compound & symmetry & system & functional & remark & energy of formation [eV] \\
\hline
CdHg3Zn4S8 & P3m1, no. 156 & neutral Va_Hg defect (site 1 of 3), 48-atom cell, chemical potentials of the pure elements & BEEF-vdW & doubtful: it includes the strain energy of another functional's geometry & 1.18 \\
NbPt3 & I4/mmm & neutral Pt vacancy (site 1 of 2), 36-atom cell, Pt-rich & BEEF-vdW & doubtful: it includes the strain energy of another functional's geometry & 1.28 \\
MgB2S4 & I4/m, no. 87 & neutral Va_B defect, 56-atom cell, chemical potentials of the pure elements & DFT-r2SCAN & doubtful & 4.49 \\
Y3Pt2Ni & P21/m, no. 11 & neutral Va_Pt defect (next to 2 Ni and 7 Y), 24-atom cell, chemical potentials of the pure elements & DFT-HSE06 & doubtful: it includes the strain energy of another functional's geometry & 3.11 \\
TiZn6 & R-3m & neutral Ti-on-Zn antisite (next to 3 Ti and 8 Zn), 28-atom cell, Zn-rich & MACE-MPA-0 (machine-learned potential) & - & 1.28 \\
Sr3IrO6 & P21/c, no. 14 & neutral Va_O defect (site 1 of 3), 40-atom cell, chemical potentials of the pure elements & r2SCAN+D3(BJ)-ATM & not the ground state; doubtful: it includes the strain energy of another functional's geometry & 3.42 \\
Sc4ZrO & P-1, no. 2 & neutral Zr_i defect, 36-atom cell, chemical potentials of the pure elements & PET-OMat-S (machine-learned potential) & - & 2.48 \\
Ga6NP5 & P3m1, no. 156 & neutral Va_P defect (site 5 of 5), 48-atom cell, chemical potentials of the pure elements & DFT-r2SCAN & - & 3.35 \\